DFT (r2SCAN) predicts that the recoil ejection of H from the surface of Si(100)(2×1) with every dimer capped by NH2 on one atom and H on the other, the NH2 groups all on the same side of the row (H recoil perpendicular to and away from the surface, site 0.89 Å below the outermost atom, 1 H–Si surface bond, cell area 1.18 nm², 0 K) (remark: Bader's method divides the host's own bonds unreliably) has a mean Bader charge of the Si bonded to it (before the kick) of 0.56 e.